Simulation summary

When CsZn₄Bi₃ [P4/mmm, no. 123] is calculated with r2SCAN+SOC, the density of states within about 0.2 eV of the Fermi level is 0.094 states/eV per atom.
When Ru₂AgGa₄ [I4/mmm, no. 139] is calculated with AM05, the density of states within about 0.2 eV of the Fermi level is 0.447 states/eV per atom.
When La₂InCuSi₂ [P6̄m2, no. 187] is calculated with PBEsol, the density of states within about 0.2 eV of the Fermi level is 0.702 states/eV per atom, the shear modulus (Hill average) is 47.98 GPa, the Young's modulus (Hill average) is 119.7 GPa, the elastic constant C11 is 162.4 GPa, the elastic constant C12 is 66.20 GPa and the elastic constant C13 is 45.69 GPa.
We ran PBEsol on BaNiPF [P4/nmm, no. 129] ((001) biaxial strain, ε = -0.8%) and found that its density of states within about 0.2 eV of the Fermi level is 0.424 states/eV per atom, its energy relative to the unstrained cell is 0.838 meV/atom and its mean in-plane stress, positive in tension is -0.991 GPa.
When Mo₅Sn [Cmmm, no. 65] is calculated with HSE06, the density of states within about 0.2 eV of the Fermi level is 0.766 states/eV per atom.
We ran HSE06 on Hf₂ZnN [P6₃/mmc, no. 194] and found that its density of states within about 0.2 eV of the Fermi level is 0.265 states/eV per atom.
When LiPtAl2 [Fm-3m] is calculated with PBEsol, the density of states within about 0.2 eV of the Fermi level is 0.240 states/eV per atom, the mean Fermi velocity is 10.01 10⁵ m/s, the shear modulus (Hill average) is 68.64 GPa, the Young's modulus (Hill average) is 176.0 GPa, the elastic constant C11 is 178.0 GPa and the elastic constant C12 is 112.6 GPa.
We ran HSE06 on Fr₂WOCl₅ [I4mm, no. 107] ((001) biaxial strain, ε = +1%) (remark: doubtful: the average over energy may be far from the value at the Fermi level itself, and can even change the other way) and found that its density of states within about 0.2 eV of the Fermi level is 0.524 states/eV per atom.
We ran OFR2 on BaLuB₂O₆ [R3̄, no. 148] and found that its density of states within about 0.2 eV of the Fermi level is 0.786 states/eV per atom.
We ran r2SCAN+rVV10 on Ca₂Pd₂In [Immm, no. 71] and found that its density of states within about 0.2 eV of the Fermi level is 0.544 states/eV per atom.
We ran rVV10 on LaZn₂Ge₂ [C2/m, no. 12] and found that its density of states within about 0.2 eV of the Fermi level is 0.399 states/eV per atom.
We ran MS2 on CaZnSn [P6₃mc, no. 186] and found that its density of states within about 0.2 eV of the Fermi level is 0.124 states/eV per atom.